Calculated properties

GST124 (GeSb₂Te₄) (R3m, No. 160), free-standing 2D crystal, 1L nanosheet by optB88-vdW (remark: doubtful) → electron affinity χ 4.79 eV